{"formula": "β-Ga₂O₃", "sg": "C2/m", "case": "oxygen-site fluorine next to gallium-site beryllium, charge +1, spin 1/2, on the Ga site with 4 O at a mean 1.84 Å and the O site with 3 Ga at a mean 1.91 Å, about C1 symmetry, nucleus: O with 3 Ga at 1.87 to 1.99 Å, 2.43 Å from the atom with the most spin", "xc": "r2SCAN on HSE06 geometries", "remark": "in a test radical the isotropic part was over 25% off the all-electron value", "¹⁷O isotropic hyperfine coupling constant [MHz]": -52.9, "A_dip(¹⁷O) (A∥ = A_iso + 2A_dip) [MHz]": -39.5}
{"formula": "alpha-Al₂O₃", "case": "oxygen-site nitrogen next to aluminum-site gallium, charge +2, spin 1/2, about C1 symmetry, nucleus: O with 1 N at 1.44 Å and 3 Al at 1.87 to 2.15 Å, 1.44 Å from the atom with the most spin", "xc": "PBEsol on HSE06 geometries", "¹⁷O isotropic hyperfine coupling constant [MHz]": -2.58, "A_dip(¹⁷O) (A∥ = A_iso + 2A_dip) [MHz]": -13.9, "eQV_zz/h at the ¹⁷O nucleus [MHz]": -12.4, "spin density integrated over the atom's Voronoi cell [electrons]": 0.070}
{"formula": "HfO2", "sg": "Pca21", "case": "interstitial O next to interstitial O, charge -1, spin 1/2, about C1 symmetry, nucleus: O with 1 O at 2.01 Å and 3 Hf at 2.05 to 2.47 Å, part of the defect and with the most spin", "xc": "HSE06", "remark": "this charge is never the stable one; the electron may be partly the host's own", "¹⁷O isotropic hyperfine coupling constant [MHz]": -62.9, "A_dip(¹⁷O) (A∥ = A_iso + 2A_dip) [MHz]": -90.7, "eQV_zz/h at the ¹⁷O nucleus [MHz]": -8.23, "electric field gradient asymmetry parameter": 0.24, "spin density integrated over the atom's Voronoi cell [electrons]": 0.551, "site-projected net spin of s character (PAW sphere) [electrons]": 0.011}
{"formula": "hexagonal La₂O₃", "case": "lanthanum-site bismuth, charge +1, spin 1/2, about C3v symmetry, nucleus: O with 1 Bi at 2.14 Å and 3 La at 2.48 to 2.61 Å, with the most spin, mean of 3 alike", "xc": "r2SCAN on HSE06 geometries", "remark": "this charge is never the stable one; in a test radical the isotropic part was over 25% off the all-electron value", "¹⁷O isotropic hyperfine coupling constant [MHz]": -35.4, "A_dip(¹⁷O) (A∥ = A_iso + 2A_dip) [MHz]": -26.7}
{"formula": "monoclinic ZrO₂", "sg": "P2₁/c", "case": "oxygen-site nitrogen next to zirconium-site lanthanum, charge +1, spin 1/2, on the O site with 3 Zr at a mean 2.09 Å, about C1 symmetry, nucleus: O with 3 Zr at 2.08 to 2.12 Å, 2.7 Å from the atom with the most spin", "xc": "r2SCAN on HSE06 geometries", "remark": "in a test radical the isotropic part was over 25% off the all-electron value", "¹⁷O isotropic hyperfine coupling constant [MHz]": -12.0, "A_dip(¹⁷O) (A∥ = A_iso + 2A_dip) [MHz]": -5.46}
{"formula": "HfZrO4", "sg": "Pc", "case": "La on Zr's site next to interstitial H, polar orthorhombic phase, Hf and Zr in alternate (001) planes, charge +1, spin 1/2, about C1 symmetry, nucleus: O with 1 O at 2.07 Å, 1 Hf at 2.08 Å, 1 Zr at 2.12 Å and 1 La at 2.31 Å, with the most spin", "xc": "DD-PBE0 on HSE06 geometries", "remark": "a lower, rearranged state exists", "¹⁷O isotropic hyperfine coupling constant [MHz]": -56.0, "A_dip(¹⁷O) (A∥ = A_iso + 2A_dip) [MHz]": -84.3, "eQV_zz/h at the ¹⁷O nucleus [MHz]": -8.65, "spin density integrated over the atom's Voronoi cell [electrons]": 0.511}
{"formula": "zinc oxide ZnO", "case": "zinc-site sodium next to zinc-site silver, charge -1, spin 1/2, about Cs symmetry, nucleus: O with 3 Zn at 1.94 to 1.95 Å and 1 Ag at 2.26 Å, 2.26 Å from the atom with the most spin, mean of 2 alike", "xc": "PBEsol on HSE06 geometries", "remark": "sensitive to the k-mesh", "¹⁷O isotropic hyperfine coupling constant [MHz]": -18.1, "A_dip(¹⁷O) (A∥ = A_iso + 2A_dip) [MHz]": -14.6, "spin density integrated over the atom's Voronoi cell [electrons]": 0.091}
{"formula": "alpha-quartz SiO₂", "sg": "P3₂21", "case": "oxygen self-interstitial next to oxygen-site sulfur, charge +1, spin 1/2, about C1 symmetry, nucleus: O with 1 S at 1.57 Å and 1 Si at 1.69 Å, 1.57 Å from the atom with the most spin", "xc": "DD-PBE0 on HSE06 geometries", "¹⁷O isotropic hyperfine coupling constant [MHz]": -30.3, "A_dip(¹⁷O) (A∥ = A_iso + 2A_dip) [MHz]": -38.0, "eQV_zz/h at the ¹⁷O nucleus [MHz]": -8.62, "spin density integrated over the atom's Voronoi cell [electrons]": 0.200}